First-principles data

| Formula | Symmetry | Case | Method | Remark | Result |
|---|---|---|---|---|---|
| ferroelectric orthorhombic HfO2 | - | Ti atom occupying a Hf lattice site adjacent to the O vacancy, charge -1, spin 1/2, on the O site with 4 Hf at a mean 2.18 Å, about C1 symmetry, nucleus: Hf with 7 O at 2.03 to 2.25 Å, 3.91 Å from the atom with the most spin | DD-PBE0 on HSE06 geometries | hardly checked against measurements for such a metal; the electron may be partly the host's own; the isotropic part lacks core polarization | A_iso(¹⁷⁷Hf) 5.45 MHz; axial part (A∥ − A_iso)/2 of the ¹⁷⁷Hf hyperfine tensor 0.36 MHz |
| SiF3-C6H5 cluster (modelling a low-k film, as deposited or after a plasma) undergoing Si-C bond cleavage by F⁻ in water | - | 3 additional explicit water molecules, 1 M etchant, associative mechanism | ωB97M-V/C-PCM//B3LYP-D4 | this method missed its lab check | free energy of activation ΔG_act (25 °C, max. rise from reactants or any prior minimum) 112.1 kJ mol⁻¹; log10 of the Eyring rate constant per bond (s⁻¹) at 25 °C and 1 M etchant -6.8 |
| hydrogen-covered AlN(000-1) | - | reaction SiH2Cl2(g) + H* → SiH2Cl* + HCl(g) (exchange with a surface group; the molecule's Cl atom bonds to the surface group's H atom, and the rest of the molecule stays on the surface) at a surface N atom, 3/4 of top-layer atoms capped by H, 1.00 nm² supercell | HSE06-D3(BJ)//r2SCAN+rVV10 | not checked against measurements; a higher saddle may lie on the way | E_a (from the adsorbed state) 3.28 eV; energy of the transition state with respect to the infinitely separated reactants 1.39 eV; E(TS) − E(adsorbed products) 1.74 eV |
| single aluminum adatom on suspended monolayer ZrS2 (1T polytype) without defects | - | - | RPBE on r2SCAN+rVV10 geometries | not checked against measurements; may not be converged | penetration barrier through the sheet from the most stable site 2.62 eV |
| ZrN | Fm-3m, #225 | freestanding (100) thin film (t = 2.98 nm), number of atomic layers: 13, T: 300 K, transport axis: [001] | PBEsol on rescaled r2SCAN geometries | not checked against measurements | ballistic conductance per width G/W at -0.2 eV relative to the Fermi level 35.3 G₀/nm; ballistic conductance per width G/W at -0.1 eV relative to the Fermi level 36.3 G₀/nm; ballistic conductance per width G/W at +0.1 eV relative to the Fermi level 37.3 G₀/nm; ballistic conductance per width G/W at +0.2 eV relative to the Fermi level 38.5 G₀/nm |
| NF3 on clean β-Si3N4(0001) | - | coverage 0.67 per nm², reacted: split into N (on N) and 3 × F (on Si), 3 F-N bonds opened | r2SCAN+rVV10 | not checked against measurements; the surface is metastable, as it has a lower form; other products may be lower | energy of reactive adsorption from the gas phase, negative for exothermic adsorption -13.16 eV |
| CoSi2 | Fm-3m, #225 | Be atom occupying a Co lattice site | optB86b-vdW on r2SCAN geometries | not checked against measurements | defect formation energy of dissolved Be, chemical potentials fixed by bulk Be and bulk Co 1.41 eV |
| α-quartz SiO2 | P3221, #154 | Ga atom occupying a Si lattice site adjacent to an interstitial Na atom, ground-state configuration in each charge state | HSE | not checked against measurements | minimum principal component of the elastic dipole tensor for q = 0 (positive = expansive) 2.3 eV; P_2 (q = 0), elastic dipole tensor eigenvalue with P_1 ≤ P_2 ≤ P_3 (positive for expansion) 3.7 eV; largest principal value of the elastic dipole tensor in charge state 0 (positive for lattice expansion) 9.5 eV |